Simulation summary

An O atom (bonded to 2 In and 2 Zn; 2.81 Å from the defect) at interstitial H (charge -1; as H on metal; nearest metals In at 1.8 Å, In at 1.8 Å, In at 3.2 Å, In at 3.5 Å and In at 3.6 Å) in a-InZnO (In:Zn = 2:1) was studied in DFT (r2SCAN) (remark: such values missed their lab check; a learned potential made the glass; usually not the lowest form at this charge; includes a lasting rearrangement of the glass), where its ¹⁷O quadrupole coupling constant (C_Q) equals 3.77 MHz and its quadrupole asymmetry parameter η equals 0.70.
An O atom (bonded to 3 In and 1 Ga at 1.91 to 2.34 Å) in amorphous InGaZnO_x (In/Ga/Zn molar ratio 2/1/3) (pristine structure from quench run 7) was studied in HSE06 on r2SCAN geometries (remark: such values missed their lab check; a learned potential made the glass), where its ¹⁷O quadrupole coupling constant (C_Q) equals 1.93 MHz.
Within DFT (r2SCAN), an O atom (bonded to 3 Ga at 1.83 to 1.91 Å) (the 2nd highest in coupling of 5 such) in amorphous Ga₂O₃ (a-Ga₂O₃) (pristine structure from quench run 5) (remark: such values missed their lab check; a learned potential made the glass) is found to have a ¹⁷O quadrupole coupling constant (C_Q) of 6.19 MHz and a quadrupole asymmetry parameter η of 0.15.
Within HSE06 on r2SCAN geometries, an O atom (bonded to 3 Zn; to 1 In and 3 Zn without the defect; 3.26 Å from the defect) at an O vacancy holding one H (charge +1; as H on metal; the missing O was bonded to 1 Ga and 3 Zn; nearest metals Zn at 1.8 Å, Zn at 1.8 Å, Zn at 2.2 Å, Ga at 2.7 Å and Zn at 3.3 Å) in amorphous In-Ga-Zn oxide (In:Ga:Zn = 1:1:2) (remark: such values missed their lab check; a learned potential made the glass) is found to have a ¹⁷O quadrupole coupling constant (C_Q) of 1.85 MHz.
Within LAK on r2SCAN geometries, an O atom (bonded to 3 In and 1 Zn; 3.17 Å from the defect) at interstitial H (charge -1; as a hydroxyl; nearest metals Zn at 2.3 Å, In at 2.4 Å, In at 2.5 Å, In at 3.0 Å and In at 3.2 Å) in amorphous In-Ga-Zn oxide (In:Ga:Zn = 3:1:1) (remark: such values missed their lab check; a learned potential made the glass; it may ionize in a larger cell; metals trap two of the electrons, and in HSE06 such forms are almost never as stable as charge +1; the sign means little, as η is near 1) is found to have a ¹⁷O quadrupole coupling constant (C_Q) of -2.05 MHz.
An O atom (bonded to 5 In; to 3 In without the defect; 2.55 Å from the defect) at an O vacancy with one H 2.4 Å away (charge -1; as H on metal; the missing O was bonded to 1 In and 2 Zn; the metals nearest to the vacant site are Zn at 1.5 Å, Zn at 1.6 Å, In at 2.4 Å, Zn at 2.8 Å and Zn at 2.9 Å) in amorphous InGaZnO_x (In/Ga/Zn molar ratio 5/1/6) was studied in HSE06 on r2SCAN geometries (remark: such values missed their lab check; a learned potential made the glass; it may ionize in a larger cell; metals trap two of the electrons, and in HSE06 such forms are almost never as stable as charge +1), where its ¹⁷O quadrupole coupling constant (C_Q) equals 1.57 MHz.
An O atom (bonded to 2 In and 1 Ga; 3.09 Å from the defect) at an O vacancy holding two H (charge 0; as two H on metals; the missing O was bonded to 1 In, 1 Ga and 1 Zn; nearest metals Ga at 1.7 Å, Zn at 2.0 Å, In at 2.6 Å, Zn at 3.0 Å and In at 3.6 Å) in amorphous InGaZnO4 of low density (5.24 g/cm³) was studied in DFT (r2SCAN) (remark: such values missed their lab check; a learned potential made the glass; includes a lasting rearrangement of the glass), where its ¹⁷O quadrupole coupling constant (C_Q) equals 5.34 MHz and its quadrupole asymmetry parameter η equals 0.39.
An O atom (bonded to 3 In and 1 Zn; 3.06 Å from the defect) at an O vacancy holding one H (charge +1; as H on metal; the missing O was bonded to 2 In and 1 Zn; nearest metals In at 2.0 Å, Zn at 2.1 Å, In at 2.1 Å, Zn at 2.9 Å and Ga at 3.6 Å) in amorphous InGaZnO_x (In/Ga/Zn molar ratio 2/1/2) was studied in DFT (r2SCAN) (remark: such values missed their lab check; a learned potential made the glass), where its ¹⁷O quadrupole coupling constant (C_Q) equals -1.41 MHz and its quadrupole asymmetry parameter η equals 0.74.
An O atom (bonded to 2 In and 1 Ga; 3.75 Å from the defect) at an O vacancy holding two H (charge 0; as two H on metals; the missing O was bonded to 2 In and 1 Ga; nearest metals Ga at 1.9 Å, In at 2.0 Å, In at 2.1 Å, In at 3.4 Å and In at 3.8 Å) in a-InGaO (In:Ga = 2:1) was studied in HSE06 on r2SCAN geometries (remark: such values missed their lab check; a learned potential made the glass; the structure isn't a minimum in HSE06; includes a lasting rearrangement of the glass), where its ¹⁷O quadrupole coupling constant (C_Q) equals 4.65 MHz.
An O atom (bonded to 1 In and 2 Ga; 2.40 Å from the defect) at an O vacancy holding one H (charge +1; as H on metal; the missing O was bonded to 3 Ga; nearest metals Ga at 1.9 Å, Ga at 2.1 Å, Ga at 2.4 Å, Ga at 3.4 Å and Ga at 3.6 Å) in amorphous In-Ga oxide (In:Ga = 1:5) was studied in DFT (r2SCAN) (remark: such values missed their lab check; a learned potential made the glass; includes a lasting rearrangement of the glass), where its ¹⁷O quadrupole coupling constant (C_Q) equals 7.03 MHz and its quadrupole asymmetry parameter η equals 0.85.
An O atom (bonded to 1 Ga and 2 Zn; 1.90 Å from the defect) at interstitial H (charge -1; as a hydroxyl; nearest metals Ga at 2.5 Å, Zn at 2.6 Å, Zn at 2.6 Å, Zn at 2.9 Å and Ga at 2.9 Å) in amorphous InGaZnO_x (In/Ga/Zn molar ratio 1/1/4) was studied in HSE06 on r2SCAN geometries (remark: such values missed their lab check; a learned potential made the glass; it may ionize in a larger cell; metals trap two of the electrons, and in HSE06 such forms are almost never as stable as charge +1), where its ¹⁷O quadrupole coupling constant (C_Q) equals 3.30 MHz.
Within DFT (r2SCAN), an O atom (bonded to 1 In and 2 Ga; 3.22 Å from the defect) at an O vacancy holding one H (charge +1; as H on metal; the missing O was bonded to 4 In; nearest metals In at 2.0 Å, In at 2.2 Å, In at 2.2 Å, In at 2.3 Å and Ga at 3.3 Å) in amorphous InGaZnO_x (In/Ga/Zn molar ratio 3/2/1) (remark: such values missed their lab check; a learned potential made the glass) is found to have a ¹⁷O quadrupole coupling constant (C_Q) of 4.09 MHz and a quadrupole asymmetry parameter η of 0.62.